Computed values

| compound | symmetry | theory | result | experiment |
|---|---|---|---|---|
| wurtzite boron phosphide | P6_3mc, hexagonal | DFT-r2SCAN | formation energy -0.5 eV per atom | BP (cubic, F-43m): formation enthalpy -115.5 kJ/mol (298 K) |
| NaFeBr4 | P212121 | r2SCAN+U+rVV10 | largest atomic moment 3.89 μB; magnetisation 0.00 T; lead of parallel spins over the best other order -8 meV per magnetic atom | - |
| Mn2IrPd2 | Cmmm | DFT-r2SCAN | bulk modulus 171 GPa | - |
| bismuth orthoborate | R3m, rhombohedral | r2SCAN+rVV10 | formation energy -2.0 eV per atom | - |